DFT results

Calculations on Sc6PoO12 in R-3 with DFT-HSE06 yield a calculated band gap of 3.4 eV.
Calculations on rhombohedral Sn₃Ge₂Te₆ in R3̄m with DFT-HSE06 yield a calculated band gap with spin-orbit coupling of 0.00 eV.